crystal	space group	theory	mass per unit volume [g/cm³]	E_compound − E_competing phases [meV per atom]	E_coh [eV atom⁻¹]	Fermi-level density of states [per eV per atom]
Zr2Ir5AlB2	P4/mbm	r2SCAN meta-GGA	14.45	53	7.20	0.31